First-principles data

Formula  Space group  Functional  Result
SrBa8B6N12  #221  r2SCAN shifted to the HSE06 gap  energy at which direct absorption first reaches 10 per micrometre 3.98 eV; coefficient of direct absorption for 589 nm light 0.00 per μm; limiting efficiency of a 0.5-micrometre-thick solar cell based on the direct absorption spectrum 0.7 %
Np2BrF6  #12  r2SCAN shifted to the HSE06 gap  energy at which direct absorption first reaches 10 per micrometre 0.34 eV; coefficient of direct absorption for 589 nm light 3.5 per μm; limiting efficiency of a 0.5-micrometre-thick solar cell based on the direct absorption spectrum 1.9 %
ReRa2NaO6  #225  r2SCAN shifted to the HSE06 gap  energy at which direct absorption first reaches 10 per micrometre 3.89 eV; coefficient of direct absorption for 589 nm light 0.00 per μm; limiting efficiency of a 0.5-micrometre-thick solar cell based on the direct absorption spectrum 0.8 %
InTl2LiF6  #225  r2SCAN shifted to the HSE06 gap  energy at which direct absorption first reaches 10 per micrometre 5.27 eV; coefficient of direct absorption for 589 nm light 0.00 per μm; limiting efficiency of a 0.5-micrometre-thick solar cell based on the direct absorption spectrum 0.0 %
pyrochlore Pt2Y2O7  -  r2SCAN shifted to the HSE06 gap  energy at which direct absorption first reaches 10 per micrometre 4.55 eV; coefficient of direct absorption for 589 nm light 0.00 per μm; limiting efficiency of a 0.5-micrometre-thick solar cell based on the direct absorption spectrum 0.5 %
IrNaFr2F6  #225  r2SCAN shifted to the HSE06 gap  energy at which direct absorption first reaches 10 per micrometre 8.51 eV; coefficient of direct absorption for 589 nm light 0.00 per μm; limiting efficiency of a 0.5-micrometre-thick solar cell based on the direct absorption spectrum 0.0 %
K4LiNp3O12  Im-3m  r2SCAN shifted to the HSE06 gap  energy at which direct absorption first reaches 10 per micrometre 4.56 eV; coefficient of direct absorption for 589 nm light 0.00 per μm; limiting efficiency of a 0.5-micrometre-thick solar cell based on the direct absorption spectrum 0.3 %
Na6O9S2  #225  r2SCAN shifted to the HSE06 gap  energy at which direct absorption first reaches 10 per micrometre 6.52 eV; coefficient of direct absorption for 589 nm light 0.00 per μm; limiting efficiency of a 0.5-micrometre-thick solar cell based on the direct absorption spectrum 0.0 %
Rb3AlH6  Fm-3m  r2SCAN shifted to the HSE06 gap  energy at which direct absorption first reaches 10 per micrometre 4.99 eV; coefficient of direct absorption for 589 nm light 0.00 per μm; limiting efficiency of a 0.5-micrometre-thick solar cell based on the direct absorption spectrum 0.0 %
Fr2TlGaCl6  Fm-3m  r2SCAN+rVV10 shifted to the HSE06 gap  energy at which direct absorption first reaches 10 per micrometre 4.02 eV; coefficient of direct absorption for 589 nm light 0.00 per μm; limiting efficiency of a 0.5-micrometre-thick solar cell based on the direct absorption spectrum 0.0 %
ordered In2.5Ga0.5Cl4  #216  r2SCAN+rVV10 shifted to the HSE06 gap  energy at which direct absorption first reaches 10 per micrometre 3.83 eV; coefficient of direct absorption for 589 nm light 0.00 per μm; limiting efficiency of a 0.5-micrometre-thick solar cell based on the direct absorption spectrum 0.4 %
ZrUK2O6  #225  r2SCAN shifted to the HSE06 gap + spin-orbit coupling  energy at which direct absorption first reaches 10 per micrometre 4.49 eV; coefficient of direct absorption for 589 nm light 0.00 per μm; limiting efficiency of a 0.5-micrometre-thick solar cell based on the direct absorption spectrum 0.7 %
Ag3ClF3  #2  r2SCAN shifted to the HSE06 gap  energy at which direct absorption first reaches 10 per micrometre 1.26 eV; limiting efficiency of a 0.5-micrometre-thick solar cell based on the direct absorption spectrum 29.9 %
NbYRa2O6  #225  r2SCAN shifted to the HSE06 gap  energy at which direct absorption first reaches 10 per micrometre 4.89 eV; coefficient of direct absorption for 589 nm light 0.00 per μm; limiting efficiency of a 0.5-micrometre-thick solar cell based on the direct absorption spectrum 0.0 %
TaBaF7  #205  r2SCAN shifted to the HSE06 gap  energy at which direct absorption first reaches 10 per micrometre 8.18 eV; coefficient of direct absorption for 589 nm light 0.00 per μm; limiting efficiency of a 0.5-micrometre-thick solar cell based on the direct absorption spectrum 0.0 %
CsAt  Pm-3m  r2SCAN shifted to the HSE06 gap + spin-orbit coupling  energy at which direct absorption first reaches 10 per micrometre 3.98 eV; coefficient of direct absorption for 589 nm light 0.00 per μm; limiting efficiency of a 0.5-micrometre-thick solar cell based on the direct absorption spectrum 2.8 %
cubic MoF6  -  r2SCAN+rVV10 shifted to the HSE06 gap  energy at which direct absorption first reaches 10 per micrometre 6.54 eV; coefficient of direct absorption for 589 nm light 0.00 per μm; limiting efficiency of a 0.5-micrometre-thick solar cell based on the direct absorption spectrum 0.0 %
Ra4LiSb3O12  #229  r2SCAN shifted to the HSE06 gap  energy at which direct absorption first reaches 10 per micrometre 4.59 eV; coefficient of direct absorption for 589 nm light 0.00 per μm; limiting efficiency of a 0.5-micrometre-thick solar cell based on the direct absorption spectrum 1.2 %
MgP3O9  #9  r2SCAN shifted to the HSE06 gap  energy at which direct absorption first reaches 10 per micrometre 1.32 eV; limiting efficiency of a 0.5-micrometre-thick solar cell based on the direct absorption spectrum 31.6 %
H6O2KAlF6  #205  r2SCAN shifted to the HSE06 gap  energy at which direct absorption first reaches 10 per micrometre 10.21 eV; coefficient of direct absorption for 589 nm light 0.00 per μm; limiting efficiency of a 0.5-micrometre-thick solar cell based on the direct absorption spectrum 0.0 %
Al3Fe2Y3O12  #230  r2SCAN+U shifted to the HSE06 gap  energy at which direct absorption first reaches 10 per micrometre 4.38 eV; coefficient of direct absorption for 589 nm light 0.00 per μm; limiting efficiency of a 0.5-micrometre-thick solar cell based on the direct absorption spectrum 0.0 %
YKFr2F6  #225  r2SCAN shifted to the HSE06 gap + spin-orbit coupling  energy at which direct absorption first reaches 10 per micrometre 9.07 eV; coefficient of direct absorption for 589 nm light 0.00 per μm; limiting efficiency of a 0.5-micrometre-thick solar cell based on the direct absorption spectrum 0.0 %
fluorite-type PbF2  -  r2SCAN shifted to the HSE06 gap  energy at which direct absorption first reaches 10 per micrometre 6.00 eV; coefficient of direct absorption for 589 nm light 0.00 per μm; limiting efficiency of a 0.5-micrometre-thick solar cell based on the direct absorption spectrum 0.0 %
Fe2K9O7  #198  r2SCAN+U shifted to the HSE06 gap  energy at which direct absorption first reaches 10 per micrometre 4.55 eV; coefficient of direct absorption for 589 nm light 0.00 per μm; limiting efficiency of a 0.5-micrometre-thick solar cell based on the direct absorption spectrum 1.0 %